First-principles data

Task: estimate the transition-state theory on optB88-vdW//r²SCAN+rVV10 result for (1-ethyl-1,4-cyclohexadiene)(ethylbenzene)ruthenium adsorbed on methylated amorphous SiO2 as a model for SiOCH, with 2.8 Si–CH3 nm⁻² and 1.4 OH nm⁻² (1.45 nm² cell) (remark: not checked against measurements; one patch of a glass that a learned potential made; the slab may have a lower form).
Answer: Arrhenius E_des for intact molecular desorption at 250 °C 1.01 eV, decadic logarithm of the molecular desorption rate constant in s⁻¹ at 150 °C 6.4, decadic logarithm of the molecular desorption rate constant in s⁻¹ at 250 °C 8.7, decadic logarithm of the molecular desorption rate constant in s⁻¹ at 350 °C 10.2 and decadic logarithm of the molecular desorption rate constant in s⁻¹ at 450 °C 11.3

Q: What does transition-state theory on rev-vdW-DF2//r²SCAN+rVV10 give for HfCl4 adsorbed on a full inhibitor layer of p-toluidine (bound by toluidine → C7H8N* + ½ H2; 2.0 per nm²) on bare W(110) (1.48 nm² cell) (remark: not checked against measurements; with estimated vibrations)?
A: The Arrhenius E_des for intact molecular desorption at 250 °C is 1.10 eV, the decadic logarithm of the molecular desorption rate constant in s⁻¹ at 150 °C is 5.2, the decadic logarithm of the molecular desorption rate constant in s⁻¹ at 250 °C is 7.7 and the decadic logarithm of the molecular desorption rate constant in s⁻¹ at 350 °C is 9.4.

Q: What does transition-state theory on optB88-vdW//r²SCAN+rVV10 give for hexafluoroacetylacetone (enol) adsorbed on amorphous Si3N4, surface groups: 4.3 NH2/nm² + 4.3 NH/nm² (1.16 nm² cell) (remark: not checked against measurements; one patch of a glass that a learned potential made; the slab has a lower form)?
A: The Arrhenius E_des for intact molecular desorption at 250 °C is 0.86 eV, the decadic logarithm of the molecular desorption rate constant in s⁻¹ at 150 °C is 7.9, the decadic logarithm of the molecular desorption rate constant in s⁻¹ at 250 °C is 9.8, the decadic logarithm of the molecular desorption rate constant in s⁻¹ at 350 °C is 11.2 and the decadic logarithm of the molecular desorption rate constant in s⁻¹ at 450 °C is 12.1.

Task: estimate the transition-state theory on r²SCAN+rVV10 result for 3-hexyne adsorbed on non-crystalline HfO2 with 6.7 surface OH groups per square nanometer (1.19 nm² cell) (remark: not checked against measurements; one patch of a glass that a learned potential made).
Answer: Arrhenius E_des for intact molecular desorption at 250 °C 0.85 eV, log10 of the pre-exponential factor for molecular desorption in s⁻¹ at 250 °C 17.0, decadic logarithm of the molecular desorption rate constant in s⁻¹ at 150 °C 6.9, decadic logarithm of the molecular desorption rate constant in s⁻¹ at 250 °C 8.8, decadic logarithm of the molecular desorption rate constant in s⁻¹ at 350 °C 10.1 and decadic logarithm of the molecular desorption rate constant in s⁻¹ at 450 °C 11.0

Q: What does transition-state theory on r²SCAN+rVV10 give for ethanol adsorbed on bare (0001) face of ruthenium (1.01 nm² cell)?
A: The Arrhenius E_des for intact molecular desorption at 250 °C is 0.93 eV, the log10 of the pre-exponential factor for molecular desorption in s⁻¹ at 250 °C is 16.4, the decadic logarithm of the molecular desorption rate constant in s⁻¹ at 150 °C is 5.4, the decadic logarithm of the molecular desorption rate constant in s⁻¹ at 250 °C is 7.5, the decadic logarithm of the molecular desorption rate constant in s⁻¹ at 350 °C is 8.9 and the decadic logarithm of the molecular desorption rate constant in s⁻¹ at 450 °C is 9.9.

Q: What does transition-state theory on ωB97M-V//r²SCAN+rVV10 give for dicarbonyl(methylcyclopentadienyl)(nitrosyl)molybdenum adsorbed on a full inhibitor layer of acetic acid (bound by AcOH + OH* → C2H3O2* + H2O; 5.4 per nm²) on non-crystalline Al2O3 with 7.2 surface OH groups per square nanometer (1.11 nm² cell) (remark: not checked against measurements; one patch of a glass that a learned potential made; the reference layer relaxed to a lower form; the slab has a lower form; with estimated vibrations)?
A: The Arrhenius E_des for intact molecular desorption at 250 °C is 0.65 eV, the decadic logarithm of the molecular desorption rate constant in s⁻¹ at 150 °C is 10.1, the decadic logarithm of the molecular desorption rate constant in s⁻¹ at 250 °C is 11.6 and the decadic logarithm of the molecular desorption rate constant in s⁻¹ at 350 °C is 12.6.